Formula & Space group & System & Functional & Calculated direct band gap [eV] \\
\hline
CsAuSe3 & C2/c & (110) surface, 11.0 Å film & HSE & 2.334 \\